Computed values

At the PBEsol+D3(BJ) level, InGa2Al2Sb5 (space group I-4m2) shows a calculated lowest direct band-gap energy E_dir of 0.407 eV.
According to PBEsol, ordered AlP0.5As0.5 (space group Pmc21, no. 26) has a calculated lowest direct band-gap energy E_dir of 1.677 eV.
According to r2SCAN, Sn2Ge2SSe3 (space group R3m, no. 160) has a calculated lowest direct band-gap energy E_dir of 0.417 eV.
According to M06, ZnLiSbO4 (space group I-4, no. 82) has a calculated lowest direct band-gap energy E_dir of 4.668 eV.